Computed values

PBEsol predicts that MnSnPb in Ima2, orthorhombic has a magnetic moment of 0.84 μB per atom. OFR2 predicts that La8IrRuZn6 in Cmmm, orthorhombic (at 1 GPa) has a density of states within about 0.4 eV of the Fermi level of 0.768 states/eV per atom.